At the DFT-r2SCAN level, a (112)-oriented Au5AgSi surface (P4/mmm, No. 123) shows a surface energy of 0.8 J/m2.
At the r²SCAN, against HSE06's band edges level, a zinc interstitial defect (Zn_i) in HgCu2GeSe2S2 (C2, No. 5) shows a defect's donor level, below the conduction-band bottom of 0.14 eV and a defect's deepest level, from the nearer band edge of 0.14 eV.
According to DFT-r2SCAN, TlZrMg2 (P4/mmm, No. 123) (remark: the magnetic order is undecided) has a net moment of 0.0 μB/atom.
At the DFT-r2SCAN level, a (131)-oriented Zn3Pd4Y2 surface (Cmce, No. 64) shows a work function of 4.1 eV.